First-principles data

Zn$_{2}$SiO$_{4}$ in non-crystalline form, reaction Zn-O + H2O → Zn-OH + H-O of one molecule with one Zn-O bond, at one 1.96 Å bond picked as typical, with the attacked Zn bonded to 4 O, and the leaving O to 1 Si and 2 Zn at angles of 113° and 121° to the bond, in the product
functional: r2SCAN+rVV10
remark: a learned potential made the glass; other bonds change too
distance between the attacked Zn and the leaving O: 2.67 Å
distance from the molecule-derived O to the attacked Zn site: 1.90 Å
distance of the transferred hydrogen atom from the molecule's oxygen atom: 2.73 Å
separation between the departing oxygen and the hydrogen being transferred: 0.99 Å

InGaZnO$_{4}$ in non-crystalline form, reaction Zn-O + HF → Zn-F + H-O of one molecule with one Zn-O bond, at one 2.08 Å bond picked as typical, with the attacked Zn bonded to 5 O, and the leaving O to 3 Zn and 1 In at angles of 86°, 110° and 116° to the bond, in the product
functional: r2SCAN+rVV10
remark: a learned potential made the glass; other bonds change too; the molecule falls apart with no barrier
distance between the attacked Zn and the leaving O: 2.92 Å
distance from the molecule-derived F to the attacked Zn site: 2.31 Å
distance of the transferred hydrogen atom from the molecule's fluorine atom: 2.60 Å
separation between the departing oxygen and the hydrogen being transferred: 1.00 Å